Task: estimate the PBEsol result for beta-Si3N4 (initial structure: P63/m).
Answer: E − E(I-43d) -84.06 meV/atom